Calculations on selenium substituting for chlorine in KAgOsCl₆ (P312) (1 out of 18) with HSE06 yield a calculated widest gap near the Fermi level of 1.333 eV, a calculated gap between filled and empty levels of 1.100 eV, a net spin moment of the cell of 5 μB and a largest spin moment on one atom of 1.370 μB. With AM05, we obtain for NbNi₇ (P-6m2) (remark: doubtful: the average over energy may be far from the value at the Fermi level itself, and can even change the other way) a density of states within about 0.4 eV of the Fermi level of 1.439 states/eV per atom. Calculations on BaPd₂Au (R-3m) with r²SCAN+SOC yield a density of states within about 0.2 eV of the Fermi level of 0.336 states/eV per atom and a mean Fermi velocity of 8.270 10⁵ m/s. Calculations on a sheet of SnBr₂ (P-3m1) (1L) with HSE06 yield an electron affinity of 3.99 eV. With AM05, we obtain for the (11-20) surface plane of Y₃C₂ (R-3m) (3.6 Å thick film) (remark: doubtful: it includes the strain energy of another functional's geometry) a surface energy of 1.26 J/m². With HSE06, we obtain for FeAlO4 (I41md) (remark: not the ground state) a calculated widest gap near the Fermi level of 0.663 eV, a calculated gap between filled and empty levels of 0.663 eV and a largest spin moment on one atom of 2.527 μB. Calculations on vanadium substituting for zirconium in ZrTaC₂ (R-3m) (1 out of 8) with r²SCAN+SOC yield a density of states within about 0.4 eV of the Fermi level of 0.293 states/eV per atom. With HSE06, we obtain for In₃S₄ (I4₁/amd) a density of states within about 0.4 eV of the Fermi level of 0.292 states/eV per atom. Calculations on the (11-20) surface of In2Ga2N3As (P3m1) (3.5 Å film) with PBEsol yield an ionization potential of 5.47 eV. With rVV10, we obtain for a sheet of BiSBr (P2₁/m) (5-layer) a calculated band gap of 1.23 eV. As measured, bulk BiSBr (SbSI type, Pnma) has a band gap of 1.88 eV. Calculations on the (110) surface plane of V₃Ir (Fm-3m) (4.2 Å thick film) with PBEsol yield a density of states within about 0.2 eV of the Fermi level of 1.058 states/eV per atom. With r2SCAN, we obtain for silicon substituting for aluminum in Ag₅Al (Cm) (1 out of 6) a density of states within about 0.4 eV of the Fermi level of 0.252 states/eV per atom. Calculations on a neutral La vacancy (next to 6 B, 2 La and 12 Ni) in LaNi3GaB (P-31m) (36-atom cell) with PBEsol yield a density of states within about 0.4 eV of the Fermi level of 0.497 states/eV per atom. Calculations on Ti2ZnAl (P4/mmm) with PET-OMat-S (machine-learned potential) yield an energy of formation of -0.31 eV per atom. Calculations on TaSn₂S₃Se₃ (P3m1) with rVV10 yield a density of states within about 0.4 eV of the Fermi level of 0.281 states/eV per atom. With BLYP, we obtain for silicon substituting for aluminum (site 1 of 3) in ZrGa2-type TiAl₂ (1 out of 24) (remark: doubtful: it includes the strain energy of another functional's geometry) a substitution energy of 0.36 eV. Calculations on P substituting for C in a sheet of Sc4C2F3 (1 in 8) with PBEsol yield a density of states within about 0.4 eV of the Fermi level of 0.305 states/eV per atom. Calculations on Ag₅F₆ (C2/m) with PBEsol yield a density of states within about 0.4 eV of the Fermi level of 0.476 states/eV per atom. Calculations on a neutral V vacancy (next to 6 N) in Ti3V2CN4 (I4mm) (50-atom cell, from the pure elements) with r2SCAN yield a defect formation energy of 1.31 eV. With r2SCAN, we obtain for the (100) surface plane of InCrO₃ (Pnma) (5.4 Å thick film) (remark: not the ground state) an electron affinity of 4.74 eV. Calculations on Pb substituting for Ge in D019 Fe3Ge (P63/mmc) (25% Pb) with r2SCAN yield a density of states within about 0.4 eV of the Fermi level of 0.566 states/eV per atom, a spin polarisation near the Fermi level of -31.76 %, a net spin moment of the cell of 31.14 μB and a largest spin moment on one atom of 2.712 μB. With mBEEF, we obtain for tin substituting for zinc (next to 1 Co, 2 Mg and 9 Zn) in MgCoZn₁₁ (P-1) (1 out of 22) a density of states within about 0.4 eV of the Fermi level of 0.322 states/eV per atom. Calculations on Y₃Al₂S₆ (C2/m) with PBEsol yield a volume of 19.8 Å³ per atom. With r2SCAN, we obtain for a neutral Ti vacancy (site 2 of 2) in Ti3CrN4 (Pmmm) (32-atom cell) a mean outward shift of the defect site's first shell of neighbours of 0.051 Å and a largest shift of a host atom of 0.066 Å. With LDA, we obtain for a neutral Ni vacancy (13-fold site) in Ni6BSi2 (P31m) (27-atom cell, from the pure elements) (remark: doubtful: it includes the strain energy of another functional's geometry) a defect formation energy of 1.42 eV. With PET-MAD-S 1.6 (machine-learned potential), we obtain for BeZn₃S₄ (P-43m) a Poisson's ratio (Hill average) of 0.273, a longitudinal speed of sound in a polycrystal of 5.970 km/s, a transverse speed of sound in a polycrystal of 3.337 km/s and an elastic Debye temperature of 420.6 K. Calculations on RuIr₄ (R-3m) with optPBE-vdW yield a density of states within about 0.2 eV of the Fermi level of 0.924 states/eV per atom. With LDA, we obtain for a neutral Ta-on-Nb antisite (site 2 of 6) in Ta2Nb6AsP7 (Pm) (32-atom cell) a calculated gap between filled and empty levels of 0.000 eV. With LDA, we obtain for the (100) surface of In3BiTe4 (I4/mmm) (9.4 Å film) a work function of 4.67 eV. Calculations on a neutral vacancy on the oxygen sublattice (next to 1 Ag, 2 Pt and 1 Sc) in ScAgPtO₄ (Imma) (28-atom simulation cell, with respect to the elemental phases) with r²SCAN+D3(BJ) yield a defect formation energy of 2.47 eV. With HSE06, we obtain for a neutral vacancy on the palladium sublattice (site 3 of 5) in ZrTi₃Pd₁₂ (P4/mmm) (32-atom simulation cell) a density of states within about 0.4 eV of the Fermi level of 0.516 states/eV per atom. Calculations on the (100) surface plane of MgLaPd₂Al (P4/nmm) (10.7 Å thick film) with r2SCAN yield a mean distance to the nearest neighbour of 2.664 Å, a distance between the film's outermost nuclei of 8.833 Å and a shortest distance between two atoms of 2.445 Å.